First-principles data

With PET-MAD-S 1.6 (machine-learned potential), we obtain for Ag4PdSn (space group C2) a bulk modulus of 96 GPa. Calculations on Ga substituting for B in In2AlBSb4 (space group Pmm2) (1 in 4) with LC-ωPBE+SOC yield a calculated widest gap near the Fermi level of 4.455 eV and a calculated gap between filled and empty levels of 4.455 eV. Calculations on NiAu2CuSn2 (space group #71) with HSE yield a calculated band gap of 0.0 eV. Calculations on P substituting for Sb (6-fold site) in a sheet of ordered BiSbS1.5Se1.5 (1 in 12) with DFT-LDA (remark: doubtful) yield an ionization energy of 5.6 eV. With DFT-LDA, we obtain for the (101) face of CaPd2Au4 (space group #139) (12.7 Å film) a work function of 5.3 eV. With r²SCAN, we obtain for a neutral H interstitial in HfTi3C2 (space group P63/mmc) (48-atom cell) a density of states within about 0.4 eV of the Fermi level of 0.579 states/eV per atom. Calculations on a neutral S vacancy (next to 2 Cd and 2 Zn) in Cd2ZnS2Se (space group R3) (48-atom cell) with HSE yield a calculated widest gap near the Fermi level of 1.958 eV and a calculated gap between filled and empty levels of 1.958 eV. With r²SCAN, we obtain for Zn substituting for Al in Hf4AlGe7 (space group #5) (1 in 4) a lattice constant a of 5.334 Å, a lattice constant b of 5.335 Å, a lattice constant c of 15.12 Å, a mean distance from the doped site to its 12 nearest neighbours of 2.951 Å and a change in volume per atom of -0.087 %. With r²SCAN+D4, we obtain for the (11-20) surface of In2Al2NP3 (space group P3m1) (5.8 Å film) (remark: doubtful: it includes the strain energy of another functional's geometry) a surface energy of 1.0 J/m². With GGA-PBEsol, we obtain for Sc substituting for Sr (12-fold site) in Sr5Bi2O2 (space group P4/mmm) (1 in 20) (remark: doubtful) a net spin moment of the cell of 0.500 μB and a largest spin moment on one atom of 0.116 μB. With GGA-PBEsol, we obtain for Ag substituting for Lu in M-type LuTaO4 (space group #15) (25% Ag) a calculated widest gap near the Fermi level of 3.016 eV and a calculated gap between filled and empty levels of 0.257 eV. Calculations on the (100) face of HfZrCN (space group #119) (6.9 Å film) with r²SCAN+SOC (remark: doubtful) yield a density of states within about 0.2 eV of the Fermi level of 0.265 states/eV per atom. With r²SCAN+SOC, we obtain for NaLiZnTe2 (space group #156) an electron effective mass of 0.14 electron masses. Calculations on a neutral N vacancy (site 3 of 8) in InAl3N4 (space group Pm) (32-atom cell) with r²SCAN (remark: doubtful: the result may have an error that comes from the set-up or the analysis) yield a mean outward shift of the defect site's first shell of neighbours of 0.095 Å. Calculations on Sn substituting for Nb (6-fold site) in Nb3B2 (space group P4/mbm) (1 in 18) with vdW-DF3-opt2 yield a density of states within about 0.4 eV of the Fermi level of 0.352 states/eV per atom. Calculations on the (100) surface of K2NaNbSe4 (space group I-42m) (12.0 Å film) with HISS yield an ionization energy of 6.5 eV. With HSE, we obtain for the neutral Si vacancy (next to 3 Pt) in Mg4IrPtSi2 (space group #187) (32-atom cell) a density of states within about 0.4 eV of the Fermi level of 0.225 states/eV per atom. In the lab, Ga2O3 (R-3c) shows a = 4.979, c = 13.429 Å (α (corundum type), 297 K, X-ray diffraction). Calculations on alpha-Ga2O3 (space group R-3c) with HSE yield a lattice constant a of 4.981 Å and a lattice constant c of 13.44 Å. Calculations on Pb substituting for Al (site 1 of 2) in Ni9Al3C (space group #123) (8.33% Pb) with GGA-PBEsol (remark: doubtful: the average over energy may be far from the value at the Fermi level itself, and can even change the other way) yield a density of states within about 0.4 eV of the Fermi level of 0.608 states/eV per atom. With r²SCAN, we obtain for ordered InP0.375Sb0.625 (space group #160) a lattice constant a of 4.465 Å and a lattice constant c of 87.69 Å. With r²SCAN+D3(BJ)-ATM, we obtain for Zr6NO (space group #163) a density of states within about 0.4 eV of the Fermi level of 0.620 states/eV per atom. Calculations on the (11-20) face of TiCoSi4 (space group #166) (7.2 Å film) with HSEsol yield a work function of 4.7 eV. With HSE, we obtain for the (100) face of NaIO3 (space group #62) (9.6 Å film) a mean distance to the nearest neighbour of 1.916 Å, a distance between the film's outermost nuclei of 8.473 Å and a shortest distance between two atoms of 1.793 Å. With HSE, we obtain for a neutral As-on-Pd antisite defect (12-fold site) in MgPd7As2Te2 (space group #139) (24-atom cell, from the pure elements) (remark: doubtful: it includes the strain energy of another functional's geometry) a formation energy of 0.5 eV. Calculations on KNO2 (space group #14) with HSE yield a shortest distance between two atoms of 1.243 Å. Calculations on Co substituting for Ni in Ti5Ni4P4 (space group #2) (1 in 8) with BEEF-vdW yield a density of states within about 0.4 eV of the Fermi level of 0.723 states/eV per atom. With r²SCAN, we obtain for the (0001) face of Bi2S3 (space group #167) (12.4 Å film) an electron affinity of 3.4 eV. With PBEsol+DMFT, we obtain for ordered Rb0.5K0.5MnCl3 (space group #65) a largest lasting moment of a d shell in the paramagnet of 4.858 μB and a largest instantaneous moment of a d shell of 4.872 μB. With HSE03, we obtain for Co2Fe3Ni3 (space group #99) a density of states within about 0.4 eV of the Fermi level of 0.335 states/eV per atom, a spin polarisation near the Fermi level of -34.91 % and a largest spin moment on one atom of 3.255 μB. With GGA-PBEsol, we obtain for Pd substituting for Pt (next to 6 Te) in Pt2Te3 (space group #166) (1 in 16) a density of states within about 0.4 eV of the Fermi level of 0.334 states/eV per atom. Calculations on Ir substituting for Ru in CaRuBN (space group #129) (12.5% Ir) with HSE yield a density of states within about 0.4 eV of the Fermi level of 0.357 states/eV per atom. Calculations on Sr3LaPd4 (space group P4/mmm) with GGA-PBEsol yield a density of states within about 0.4 eV of the Fermi level of 0.379 states/eV per atom.